DFT results

Compound  Space group  System  Theory  Remark  Result
the gas-phase ion-pair formation e⁻ + ZrH2Cl2 → ZrH2Cl⁺ + Cl⁻ + e⁻  -  -  CCSD(T)//ωB97X-D3(BJ)  not checked against measurements  thermodynamic threshold (T = 0 K) 9.19 eV
SiCl₃N(CH₃)₂/IrSi(011), Si-terminated, axes b < a < c  -  -  optB88-vdW//rev-vdW-DF2  the same calculation in rev-vdW-DF2 missed its lab check  surface binding energy of the adsorbate, Eb (negative if bound) -1.13 eV; formation energy w.r.t. CH₄(g), NH₃(g), SiH₄(g), HCl(g) and H₂(g) -2.35 eV
electron-induced dipolar dissociation of gaseous SO₂F₂ into F⁻ and SO₂F⁺  -  -  CCSD(T)//ωB97X-D3(BJ)  not checked against measurements  thermodynamic threshold (T = 0 K) 11.76 eV
the gas-phase reaction Sc(NMe2)3 + NH3 → Sc(NH2)(NMe2)2 + HNMe2  -  -  PBE0-D3(BJ)  not checked against measurements; the saddle lies below the separated products; the reactants first form a complex; the barrier from the reactants' complex may be much higher  enthalpy of activation at 298 K (one step, relative to separated reactants) -59.0 kJ/mol; entropic term ΔS‡ of the one-step barrier at 298 K and 1 bar, measured from separated reactants -140 J/(mol K)
bare NiSi(010), in the setting Pnma, whose b is the shortest axis  -  Al atom (in CH3Al; bonded to C, and to Ni and 2 Si of the surface) of reacted AlHMe2 (split into CH4Al (on Ni and Si) and CH3 (on Si)), coverage 0.89 per nm²  r2SCAN ΔSCF on r2SCAN+rVV10 geometries  its lab check passed, but had no case like this; the thin slab distorts; the surface is metastable, as it has a lower form; its calibration, in a metal, may not carry over; other products may be lower  binding energy of the Al 2p3/2 photoemission line (zero at the Fermi level, calibrated using one measured line) 72.47 eV
Si(100)-(2×1), with one F on each dimer atom  -  etch step (*Ge)2(*SiF)SiF + HF(g) → (*Ge)(*SiF)SiF2 + *GeH (HF breaking the Si-Ge back bond; Ge in place of two of the site's Si neighbours), 1.18 nm² cell  HSE06-D3(BJ)//r2SCAN+rVV10 with a ωB97M-V cluster correction  not checked against measurements  initial-state adsorption energy Ead (negative for binding) -0.34 eV; ΔE_rxn from isolated reactants to product -0.61 eV
a-Si₃N₄ surface bearing 4.3 NH₂ groups and 4.3 NH groups per nm²  -  reaction N-H* + MoO2Cl2 → N-MoO2Cl* + HCl at a full inhibitor layer of CF3COOH (bound by CF3COOH + NH2* → C2O2F3* + NH3; 3.4 per nm²), 1.16 nm² cell, gas at 10 Pa  transition-state theory on rev-vdW-DF2//r2SCAN+rVV10  not checked against measurements; its edge-sharing tetrahedra may be unusually reactive; one patch of a glass that a learned potential made; the slab has a lower form; with estimated vibrations  kB T² d ln k/dT for the reaction from the adsorbed state at 400 °C 1.30 eV; log10 of the rate constant from the adsorbed state in s⁻¹ at 400 °C 3.5; log10 of the back-reaction rate constant in s⁻¹ at 400 °C 10.8; log10 of the reaction probability per surface collision at 400 °C -10.3
Cl-doped amorphous Ga-Zn-O (one Cl_O, Ga:Zn = 1:2)  -  at an O site originally bonded to Ga at 1.92 Å, Zn at 1.96 Å, Zn at 1.99 Å, Zn at 2.09 Å  DD-PBE0  a learned potential made the glass; not checked against measurements; one site in one model; includes a lasting rearrangement of the glass  reaction energy ΔE for V_O (charge 0) + ½Cl₂ → filled site (charge +1) with EF at the conduction band minimum (negative if favourable) -1.15 eV; reaction energy ΔE for V_O (charge +2) + ½Cl₂ → filled site (charge +1) with EF at the conduction band minimum (negative if favourable) -2.90 eV
Sc:HfO₂ in the antipolar Pbca phase, 18.8 cation% Sc, with compensating V_O on 4.69% of O sites  -  stress-free, one quasi-random Hf26Sc6O61 cell  r2SCAN+rVV10  -  mean Bader charge on Sc atoms 2.12 e; mean Bader charge on Hf atoms 2.72 e; mean Bader charge on O atoms -1.37 e
Cu_3 on α-cristobalite SiO₂(101) with 4.9 F/nm²  -  unreacted with the surface  rev-vdW-DF2  the same calculation in r2SCAN+rVV10 missed its lab check; the flat form isn't level  energy of the heaped or upright form less the flat-lying form -0.11 eV
SnO₂ (P42/mnm) with a substitutional bismuth concentration of 1.1×10²¹ cm⁻³ (4.17% of the tin positions)  -  periodic array of neutral dopants, at the undoped r2SCAN lattice, no spin-orbit coupling  TASK on r2SCAN geometries  not checked against measurements; its carriers are neither clearly free nor bound  folding-corrected conduction band slope dE/dk relative to the undoped band's, at the energy one electron per dopant would fill up to 0.93; conduction-band unfolding weight at the nominal Fermi energy for one electron per impurity 82 %; Bi-derived fraction of the conduction band (CB) at the nominal Fermi level for one electron per impurity 2.2 %; wavefunction weight of the undoped conduction band on the replaced atom, at the nominal Fermi level for one electron per impurity atom 2.3 %
amorphous GaZnO_x (Ga/Zn = 5/1)  -  O atom (neighbours Ga at 1.97 Å (which has 5 O), Ga at 1.97 Å (5 O), Ga at 2.03 Å (4 O), Zn at 2.14 Å (5 O); 2.9 Å from the defect) at an O vacancy (charge +1; the missing O was bonded to 2 Ga and 2 Zn; nearest metals Ga at 2.0 Å, Ga at 2.1 Å, Zn at 2.5 Å, Zn at 2.7 Å and Ga at 3.1 Å)  r2SCAN  not checked against measurements; a learned potential made the glass; this form is never the stable one in HSE06  ¹⁷O Fermi contact term -109 MHz; smallest-magnitude ¹⁷O A-tensor principal component -98.0 MHz; principal ¹⁷O hyperfine coupling constant of intermediate magnitude -98.0 MHz; largest-magnitude ¹⁷O A-tensor principal component -131 MHz
oxygen interstitial (O_i) in a-In-Ga-Zn-O with In:Ga:Zn = 1:4:1  -  at a site where it rests at charge 0 as a peroxide ion, with O bonded to Ga at 1.96 Å, In at 2.28 Å, and O bonded to Ga at 1.97 Å, Ga at 2.11 Å  HSE06 (relaxed in HSE06)  a learned potential made the glass; not checked against measurements, and a related check on crystals missed; the RPA puts such levels lower in energy; one site in one model  E_CBM - E(-2/0) 1.04 eV
zinc-blende GeSi  F-43m  Sn on Ge's site, ordered model, neutral, 1e20 defects/cm³, 300 K, relaxation-time approximation  r2SCAN + T-matrix and Boltzmann transport  this method missed its lab check; the real, disordered material conducts heat much less well  phonon frequency f_50 at 50% of the accumulated κph 1.7 THz; phonon mean free path ℓ at which the normalised accumulated κ is 50% 930 nm
CCHCHCH(O)CC on Mo(321)  -  -  rev-vdW-DF2  this method missed its lab check  formation energy E_f with respect to gaseous CH₄, H₂O and H₂ 4.44 eV
AlN  P6₃mc  ordered alloy with cadmium at a site fraction x = 1/8 on the aluminum sublattice, wurtzite structure, neutral Al7CdN8 cell of symmetry P3m1, in shear on (10-10) along [-12-10], other stresses relaxed  r2SCAN  -  relative change in shear-plane spacing at 21% shear strain 2.7 %; relative change in shear-plane spacing at 24.5% shear strain 3.2 %; relative change in shear-plane spacing at 26.2% shear strain 3.4 %; relative change in shear-plane spacing at 28% shear strain 3.5 %
B-Nb₂O₅  -  Al interstitial  DD-RSH-CAM  a lower state may be missing; this method missed its lab check on levels  ZPL (h⁺ capture at q = +2) 4.08 eV; lattice relaxation energy for hole capture by the +2 charge state 1.05 eV; avg. phonon energy (h⁺ capture at q = +2) 88 meV; lower bound on the HR factor for hole capture at charge +2 12.0; classical hole capture barrier (q = +2) 2.18 eV; peak photon energy emitted if hole capture by the +2 charge state is radiative 3.03 eV
the reaction TaBr2* → TaBr* + Br* on Si-terminated TaSi2(10-12)  -  -  harmonic transition-state theory on rev-vdW-DF2  this method missed its lab check on barriers  log10 k_fwd (s⁻¹) at 200 °C 9.8; log10 k_fwd (s⁻¹) at 300 °C 10.3; log10 k_fwd (s⁻¹) at 400 °C 10.6; log10 of the backward rate constant in site⁻¹ s⁻¹ at 300 °C and unit coverages 9.6
Sc5Rh2In4  Pbam  r2SCAN structure, axes c < a < b  PBEsol + Boltzmann transport with a constant mean free path  the same calculation in r2SCAN missed its lab check; so anisotropic that a polycrystal's value can lie far from the mean  single-band carrier concentration at 295 K from the absolute value of the mean RH 3.48 ×10²² cm⁻³; μH/λ at 295 K (mean free path λ in nm) 0.781 cm²/Vs
bcc Mo(110) / 4 atomic planes of CsCl-type RuAl(110) / bcc Mo(110) junction  -  listed from the bottom up, matched at 4:2:4 surface cells, strained by up to 2.8%, close-packed rows parallel  r2SCAN + Landauer transport  this method missed its lab check on sharp joins of pure metals; an idealized interface  resistance-area product 5.59 fΩ m²; mean electron reflectance 87.4 %; Landauer conductance per unit cross-sectional area 0.1563 ×10¹⁵ S/m²
Cu2O(100) with 5.6 bridging OH per nm² (a model of copper's native oxide)  -  reaction AlMe3 → AlMe2* + Me* (AlMe3 = trimethylaluminium), 1.43 nm² cell, gas at 10 Pa  transition-state theory on rev-vdW-DF2//r2SCAN+rVV10  this method missed its lab check on sticking probabilities; the saddle covers only part of the step; with estimated vibrations  log10 of the rate constant from the adsorbed state in s⁻¹ at 250 °C 2.8
RhAl  Pm-3m  F trapped at a vacancy of Rh, F next to 2 Al  RPBE on rescaled r2SCAN geometries  not checked against measurements  binding energy Eb between the vacancy and the F interstitial (zero-point vibrations omitted, positive if binding is favourable) 2.68 eV; energy released when the vacancy captures an interstitial F atom (positive if exothermic, with r²SCAN zero-point correction) 2.70 eV
reaction AlH3Cl* + Cu* → AlH2Cl* + CuH* on Cu(111)  -  -  optB88-vdW//rev-vdW-DF2  this method puts whole depositions too far uphill  reaction energy E_rxn, non-interacting separate adsorbates 0.22 eV
t-phase ZrO₂ (P42/nmc) with 6.25% Y (cation-site basis) and 1.56% compensating O vacancies (O-site basis)  -  clamped to the polar phase's (111) plane at +2% biaxial strain, in its own lowest orientation, one quasi-random Zr30Y2O63 cell  r2SCAN+rVV10  the tetragonal cell is distorted, and is tetragonal only on average  ECN(Y) 7.6; average bond distance of Y to its bonded neighbors 2.328 Å; ECN(Zr) 6.4; average bond distance of Zr to its bonded neighbors 2.148 Å; ECN(O) 3.3; average bond distance of O to its bonded neighbors 2.157 Å
Σ3 (111) symmetric tilt grain boundary about the [11̄0] axis in CsCl-type NiAl, with Mn substituting for Ni  -  3.52 solute atoms per nm²  LDA + Landauer transport  the same calculation in r2SCAN missed its lab check on pure metals' clean boundaries; what a magnetic solute adds depends strongly on the functional; may not be converged  specific resistance of the spin-up channel 1.62 fΩ m²; spin-down resistance-area product 3.12 fΩ m²
amorphous InGaO_x (In/Ga = 1/1)  -  Ga atom (with a share of the trapped electrons; neighbours O at 1.86, 1.90 and 1.99 Å; nearest metal In at 2.55 Å; 1.61 Å from the defect) at an O vacancy (charge 0; the missing O was bonded to 1 In and 2 Ga; nearest metals Ga at 1.6 Å, In at 2.2 Å, Ga at 3.1 Å, Ga at 3.7 Å and In at 3.8 Å)  HSE06 on r2SCAN geometries  such values missed their lab check; a learned potential made the glass  ⁷¹Ga quadrupolar coupling constant C_Q -25.1 MHz; quadrupolar asymmetry parameter ηQ 0.54
gaseous InCl3  -  name: indium trichloride  CCSD(T)//ωB97X-D3(BJ)  not checked against measurements  vertical ionization potential 11.93 eV; adiabatic ionisation potential (AIP) 11.11 eV; EA (vertical) 1.13 eV; EA (adiabatic) 2.40 eV; vertical electron detachment energy of the anion 3.47 eV
clean Ru(0001) surface  -  O atom (bonded to 3 Ru of the surface) of the adsorbed product of the step OMe* → O* + CH3* (earlier: OMe is adsorbed alone), coverage 0.99 per nm²  RPBE ΔSCF on r2SCAN+rVV10 geometries  the product may have lower forms  binding energy of the O 1s photoemission line (zero at the Fermi level, calibrated using one measured line) 530.45 eV
MoO₂Cl₂ adsorbed on fluorinated anatase TiO₂(101), with 5.2 terminal F and 5.2 bridging F per nm²  -  coverage 0.86 per nm², reacted: MoO2FCl2 (with F from the surface, on F and Ti)  HSE06-D3//r2SCAN+rVV10  not checked against measurements; other products may be lower  reaction energy for chemisorption from the gas, with reaction at the surface (negative = exothermic) -0.61 eV
α-Al₂O₃  -  N replacing O, neutral, 1 unpaired electron, 1e20 defects/cm³  HSE06 (partly with r2SCAN force constants) + T-matrix and Boltzmann transport  the same calculation in r2SCAN missed its lab check; leaves out scattering by the defect's spin or reorientation  average phonon-defect scattering rate at 2 THz due to the mass difference only 0.00038 ns⁻¹; average phonon-defect scattering rate at 3 THz due to the mass difference only 0.0019 ns⁻¹; average phonon-defect scattering rate at 4 THz due to the mass difference only 0.0060 ns⁻¹; average phonon-defect scattering rate at 6 THz due to the mass difference only 0.031 ns⁻¹; average phonon-defect scattering rate at 8 THz due to the mass difference only 0.072 ns⁻¹; average phonon-defect scattering rate at 12 THz due to the mass difference only 2.2 ns⁻¹
OSiO* on Si-terminated t-WSi₂(112)  -  -  RPBE//rev-vdW-DF2  the same calculation in rev-vdW-DF2 missed its lab check; the surface itself rearranges  formation energy E_f with respect to gaseous H₂O, SiH₄ and H₂ -1.96 eV
gas-phase ion-pair formation e⁻ + PtMe3 → PtMe2⁺ + CH3⁻ + e⁻  -  -  CCSD(T)//ωB97X-D3(BJ)  not checked against measurements  thermodynamic threshold (T = 0 K) 9.60 eV